Simulation summary

CrYB$_{4}$ [Pbam, #55]
functional: r2SCAN
fraction of incident sunlight absorbed by an opaque specimen: 51 %
T$_{vis}$ of a 10 nm film: 23 %
width of the energy range where the principal components of Re ε differ in sign: 0.00 eV
interband ε$_{2}$ averaged over 800–2500 nm: 23

Ca$_{5}$Sb$_{3}$F [I4/mcm, #140]
functional: HSE06
theoretical band gap: 1.00 eV

PaCuKTe$_{3}$ [Cmcm, #63]
functional: r2SCAN+rVV10
effective mass of electrons along the crystallographic a axis: 4.3 m_0
electron effective mass along b: 5.9 m_0
electron mass parallel to the c-axis: 9.4 m_0

Al$_{2}$ZnAu$_{2}$Ca [P-3m1, #164]
functional: r2SCAN
bulk modulus B$_{0}$: 78 GPa

BiSn$_{3}$In$_{12}$ [P4/mmm, #123]
functional: r2SCAN
Bader volume averaged over In sites: 26.2 Å³
Bader volume averaged over Sn sites: 29.2 Å³
Bader volume averaged over Bi sites: 32.7 Å³

RbCs$_{2}$H$_{3}$ [P-3m1, #164]
functional: r2SCAN+rVV10
average volume per atom: 29.4 Å³ per atom

BaW6O18 [C2/m]
functional: r2SCAN+U
number of electrons in occupied 5p states per Ba atom: 5.9
occupied Ba 5p band center relative to the Fermi level: -13.28 eV
number of electrons in occupied 5d states per W atom: 3.1
occupied W 5d band center relative to the Fermi level: -6.50 eV
number of electrons in occupied 2p states per O atom: 4.9
occupied O 2p band center relative to the Fermi level: -5.15 eV

Ag2Au8Zn [C2/m]
functional: r2SCAN
product of resistivity and electron mean free path along the least favourable axis: 12.2 ×10⁻¹⁶ Ω m²

InKS$_{2}$ [R-3m, #166]
functional: HSE06
theoretical direct band gap: 3.11 eV
theoretical band gap with SOC: 2.92 eV

Sr3In3Al [C2/m]
functional: r2SCAN
free-carrier plasma frequency: 2.54 eV
root mean square (RMS) electron velocity on the Fermi surface: 3.48 ×10⁵ m/s
resistivity–mean free path product (ρλ): 29.4 ×10⁻¹⁶ Ω m²
lowest Drude plasma frequency: 1.50 eV
max. plasma freq.: 3.60 eV
figure of merit ρλ along the optimal transport axis: 15.4 ×10⁻¹⁶ Ω m²

NbCa$_{3}$N$_{3}$ [Cmcm, #63]
functional: r2SCAN
electron mass parallel to the c-axis: 0.32 m_0
electron effective mass along b: 1.2 m_0
effective mass of electrons along the crystallographic a axis: 1.3 m_0

Cs2SrYbSb2 [P-4m2]
functional: r2SCAN+rVV10
formation energy per atom: -0.96 eV per atom